Calculated properties

intermetallic Au3Cu3Sn5Bi [P3m1], under biaxial strain of +2.4% in the (0001) plane, other dimensions fixed by PET-OMAD-S (machine-learned potential) → strain energy 12.72 meV atom⁻¹, mean in-plane stress σ∥ (positive = tensile) 3.798 GPa
intermetallic RhCo2 [P-6m2], +1% uniaxial strain parallel to [0001] by PBE (remark: doubtful) → strain energy 1.175 meV atom⁻¹
SnSSe [P2/m], +2% uniaxial strain parallel to [001] by SevenNet-l3i5+D3(BJ) (machine-learned potential) → strain energy 2.286 meV atom⁻¹, uniaxial stress σ (positive in tension) 1.483 GPa
wurtzite BeTe [P63mc], biaxially strained by -0.75% in the (0001) plane by GFN1-xTB (tight binding) → strain energy 1.628 meV atom⁻¹, mean in-plane stress σ∥ (positive = tensile) -1.653 GPa